interstitial H near the interface of Si2N2O on Si(001) (1.0 Å into the Si from interface 1, bonded to 1 Si at charge +1, bonded to 1 Si at charge -1) was studied in HISS (remark: one site in one model; one charge is only metastable; includes a wider rearrangement of the stack; its depth differs with its charge; the same calculation in HSE06 missed its lab check), where its transition level above valence band of Si (+1/-1) equals 2.40 eV.
near-interface H interstitial in HfSiO4/Si(001) (0.2 Å into the amorphous HfSiO4 from interface 2, the lower (001) face of Si against HfSiO4, bonded to 1 O at charge +1, bonded to 1 Si at charge -1) was studied in TASK (remark: one site in one model; the same calculation in HSE06 missed its lab check), where its transition level above valence band of Si (0/-1) equals 0.41 eV.
the S-decorated O vacancy close to the interface of HfO2 on Si(001) (0.3 Å into the amorphous HfO2 from interface 1, the upper (001) face of Si against HfO2) was studied in r2SCAN (remark: one site in one model; one charge is only metastable; the same calculation in HSE06 missed its lab check), where its transition level above valence band of Si (+1/0) equals -0.12 eV.
Within TASK, a vacant Si site near the boundary between SiO2 and a Si(111) substrate (1.9 Å into the Si from interface 1, at a site bonded to 4 Si) (remark: one site in one model; one charge is only metastable; the same calculation in HSE06 missed its lab check) is found to have a transition level above valence band of Si (+2/+1) of -0.30 eV.
P_Si + H near the Si3N4/Si(001) interface (1.2 Å into the Si from interface 1) was studied in HISS (remark: one site in one model; a metastable level in HSE06; the same calculation in HSE06 missed its lab check), where its transition level above valence band of Si (+2/+1) equals 0.62 eV and its transition level above valence band of Si (+1/0) equals 0.11 eV.